## Rh2O3(II)-type In2O3
DFT-PBEsol results
remark: doubtful: it includes the strain energy of another functional's geometry
energy of formation: -1.62 eV per atom
measured: In2O3 (Ia-3): formation enthalpy = -934.5 kJ/mol

## Hf2TiVO8 (P2/m), neutral vanadium antisite on the Hf site, simulation box of 24 atoms
DFT (LDA) results
density of states within about 0.4 eV of the Fermi level: 0.303 states/eV per atom
spin polarisation near the Fermi level: 93.73 %
net spin moment of the cell: 2.999 μB
largest spin moment on one atom: 1.025 μB